Computed values

With PET-OMat-S (machine-learned potential), we obtain for GeSiO4 (C2) (uniaxial [001] strain of -1%) a volume of 16 Å³ per atom.